LAK ΔSCF on r2SCAN geometries gives an O atom (neighbours Ga at 1.97 Å (which has 3 O), Ga at 1.98 Å (6 O), In at 2.08 Å (5 O), Ga at 2.28 Å (5 O); 2.54 Å from the defect) at an O vacancy holding two H (charge 0; as two H on metals; the missing O was bonded to 1 In and 2 Ga; nearest metals Ga at 1.9 Å, Ga at 2.0 Å, In at 2.2 Å, In at 3.5 Å and Ga at 3.7 Å) in amorphous In-Ga-O with In:Ga = 1:1 (remark: not checked against measurements; a learned potential made the glass) a core-electron binding energy shift ΔCEBE of O 1s from the O mean in the defect-free film of 0.40 eV.

PBEsol gives NbCoSi (Pnma) (relaxed using the r2SCAN functional, b the shortest axis and c the longest) an areal ballistic conductance for transport normal to the (001) plane of 0.157 ×10¹⁵ S/m², an areal ballistic conductance for transport normal to the (100) plane of 0.136 ×10¹⁵ S/m², an areal ballistic conductance for transport normal to the (010) plane of 0.186 ×10¹⁵ S/m², an areal ballistic conductance for transport normal to the (110) plane of 0.173 ×10¹⁵ S/m², an areal ballistic conductance for transport normal to the (101) plane of 0.146 ×10¹⁵ S/m² and an areal ballistic conductance for transport normal to the (011) plane of 0.183 ×10¹⁵ S/m².

a collision-limit estimate on PBE0-D3(BJ) gives the gas-phase reaction Ge(hfac)2 → Ge(hfac) + hfac (hfac: hexafluoroacetylacetonato) (remark: not checked against measurements) a log10 of the upper limit to the high-pressure-limit rate constant (s⁻¹) at 200 °C of -13.2, a log10 of the upper limit to the high-pressure-limit rate constant (s⁻¹) at 300 °C of -7.2 and a log10 of the upper limit to the high-pressure-limit rate constant (s⁻¹) at 400 °C of -3.0.

RPBE-D3//r2SCAN+rVV10 predicts that O$_2$ bound to hydroxylated monoclinic HfO$_2$(001), areal density of bridging OH 7.6/nm² (adsorbed as the whole molecule, 0.95 per square nanometre) (remark: not checked against measurements) has a binding energy to the surface (negative if bound) of -0.10 eV.

PBEsol gives a 2-atom ruthenium cluster supported on β-Si$_3$N$_4$(10$\bar{1}$0) bearing 4.5 NH$_2$ and 4.5 NH per square nanometre (lowest-energy isomer identified, without surface reaction) (remark: the same calculation in r2SCAN+rVV10 missed its lab check; a lower flat form between the capping groups may have been missed) an excess energy per atom relative to the bulk metal of 4.46 eV and a cohesive energy per atom of the adsorbed cluster, including its bonding to the surface, vs. free atoms (positive = bound) of 3.31 eV.

HSE06 predicts that wurtzite Al0.67Sc0.33N with Ti on 8.33% of the cation sites and C on 8.33% of the anion sites (stress-free, one quasi-random Al28Sc16Ti4C4N44 cell) (remark: not checked against measurements) has a unit-cell dimension a of 3.307 Å and a lattice parameter c of 4.939 Å.

PBEsol predicts that perovskite-phase LaScO$_3$ (film orientation (001), biaxial strain 0%, space group Pnma (No. 62)) (remark: not checked against measurements) has a strain-induced energy change ΔE from the zero-stress state of 0.2 meV per formula unit and an average in-plane stress σ$_{avg}$ (> 0 for tension) of 0.1 GPa.

transition-state theory on ωB97M(2)//PBE0-D3(BJ) gives the gas-phase reaction SiH3(nPr) → SiH2 + C3H8 (remark: not checked against measurements) a log10 k$_{uni}$ (s⁻¹) in the high-pressure limit at 200 °C of -19.3, a log10 k$_{uni}$ (s⁻¹) in the high-pressure limit at 300 °C of -13.6 and a log10 k$_{uni}$ (s⁻¹) in the high-pressure limit at 400 °C of -9.5.

PBE0-D3(BJ) on r2SCAN+rVV10 geometries predicts that the reaction B-O + HCl → B-Cl + H-O of one molecule with one B-O bond in Si$_{28}$B$_6$P$_4$O$_{75}$ model of BPSG with three B and two P for every 14 Si (3 typical bonds, averaged) (remark: the same calculation in r2SCAN+rVV10 missed its lab check on reaction energies; the glass is a bond-switching model; at some sites the attacked bond doesn't fully break) has an energy change on reaction, starting from the free gas and the gas-free glass (negative when favoured) of 0.50 eV.

HSE06 on r2SCAN geometries predicts that a Zn atom (bonded to 4 O; to 5 O without the defect; 2.35 Å from the defect) at an O vacancy holding one H (charge -1; as H on metal; the missing O was bonded to 1 In and 2 Zn; nearest metals Zn at 1.9 Å, In at 2.2 Å, Zn at 2.4 Å, Ga at 3.0 Å and Zn at 3.5 Å) in am-InGaZnO$_4$ (remark: such values missed their lab check; a learned potential made the glass; metals trap two of the electrons, and in HSE06 such forms are almost never as stable as charge +1) has a ⁶⁷Zn quadrupole coupling constant (C_Q) of -15.5 MHz.

rev-vdW-DF2 predicts that TiBr4 adsorbed on bare cubic TaN(100), distorted (coverage 0.65 per nm², intact) (remark: the same calculation in r2SCAN+rVV10 missed its lab check; the thin slab distorts; the surface is metastable, as it has a lower form) has a binding energy to the surface (negative if bound) of -4.67 eV.

BEEF-vdW on rev-vdW-DF2 geometries predicts that an ordered monolayer of the aminosilane C22H49NSi (O-H* + R-SiMe2(NMe2) → O-SiMe2R* + HNMe2, R = octadecyl) on 4H-SiC(0001), with one OH on each top Si atom (remark: not checked against measurements; on the hexagonally stacked one of this polytype's two terraces; a small difference, which magnifies errors) has an incremental reaction energy per added molecule (2.04 → 2.44 nm⁻², negative if exothermic) of 0.7 eV and an incremental reaction energy per added molecule (2.44 → 3.05 nm⁻², negative if exothermic) of -1.4 eV.

r2SCAN-D4//ωB97X-D3(BJ) gives gaseous InCl3(OMe2) (name: trichloro(dimethyl ether)indium) (remark: not checked against measurements) a first vertical ionization energy of 10.23 eV, an adiabatic ionization potential of 9.88 eV, an electron affinity (vertical) of 0.28 eV, an adiabatic EA of 1.64 eV and a VDE (anion) of 2.74 eV.

optB86b-vdW on r2SCAN geometries gives Cu solute in CoSi$_2$ (Fm$\bar{3}$m) (rich limits from the elemental reference phases or the onset of spontaneous vacancy formation, neglecting secondary compound phases) (remark: not checked against measurements; a lower, disordered structure isn't counted; this route is in doubt) an activation energy for interstitial diffusion at equilibrium under Co-rich conditions, referenced to the most stable site of 2.75 eV and an activation energy for interstitial diffusion at equilibrium under Si-rich conditions, referenced to the most stable site of 3.52 eV.

transition-state theory on ωB97M-V//r2SCAN+rVV10 with a CCSD(T) cluster correction predicts that the reaction GaCl3(g) + H* → GaCl2* + HCl(g) (exchange with a surface group; the two bonds swap partners) at a surface Si atom on H-covered Si(111) (1.15 nm² cell) (remark: not checked against measurements) has a log k (base 10, s⁻¹) referenced to the adsorbed state, T = 800 °C of 5.8 and a log k (base 10, s⁻¹) referenced to the adsorbed state, T = 1000 °C of 7.0.

rev-vdW-DF2 gives Cu substituting for one Co atom at a depth of 0.9 Å in Co/Si-terminated CoSi(100) (remark: this method missed its lab check on pure metals) an impurity segregation energy, E(this site) − E(same site type 4.3 Å deep) of -0.39 eV.